Calculated properties

With DFT-r2SCAN, we obtain for FeIr5 (Cmmm) a density of 20.22 g/cm³, an energy above competing phases of 22 meV/atom, a cohesive energy of 6.78 eV/atom and a states at Fermi level of 0.77 per eV per atom.
Calculations on P1 V2 (Amm2) with DFT-r2SCAN yield a density of 5.86 g/cm³, an energy above competing phases of 11 meV/atom, a cohesive energy of 5.10 eV/atom and a states at Fermi level of 0.64 per eV per atom.
Calculations on Mg3 O5 Sr2 (Pmmn) with DFT-r2SCAN yield a density of 4.20 g/cm³ and a cohesive energy of 5.20 eV/atom.
Calculations on Ir2 Sc1 (P6_3/mmc) with DFT-r2SCAN yield a density of 14.35 g/cm³, an energy above competing phases of 21 meV/atom, a cohesive energy of 6.92 eV/atom and a states at Fermi level of 0.34 per eV per atom.
With DFT-r2SCAN, we obtain for CoPd3Zn4 (I4/mmm) a density of 9.75 g/cm³, a cohesive energy of 3.26 eV/atom and a states at Fermi level of 0.33 per eV per atom.
With r²SCAN+rVV10, we obtain for As3 P1 Sn2 Zn2 (Cc) a density of 5.34 g/cm³, an energy above competing phases of 3 meV/atom and a cohesive energy of 3.13 eV/atom.
Calculations on Mo9 N14 V4 (P6_3/m) with DFT-r2SCAN yield a density of 7.96 g/cm³, an energy above competing phases of 41 meV/atom, a cohesive energy of 5.82 eV/atom and a states at Fermi level of 0.22 per eV per atom.
With DFT-r2SCAN, we obtain for La1 Nb1 O6 Pt1 (Pc) a density of 7.56 g/cm³, an energy above competing phases of 52 meV/atom, a cohesive energy of 6.12 eV/atom and a states at Fermi level of 0.14 per eV per atom.